First-principles data

When bis(ethylbenzene)molybdenum adsorbed on a full inhibitor layer of acetylacetone (enol) (bound by Hacac → C5H7O2* + ½ H2; 3.3 per nm²) on bare Mo(110) (1.54 nm² cell) is calculated with transition-state theory on optB88-vdW//r2SCAN+rVV10 (remark: not checked against measurements; with estimated vibrations), the Arrhenius activation energy for molecular desorption (250 °C) is 0.82 eV, the decadic logarithm of the molecular desorption rate constant in s⁻¹ at 150 °C is 8.7, the decadic logarithm of the molecular desorption rate constant in s⁻¹ at 250 °C is 10.6 and the decadic logarithm of the molecular desorption rate constant in s⁻¹ at 350 °C is 11.8.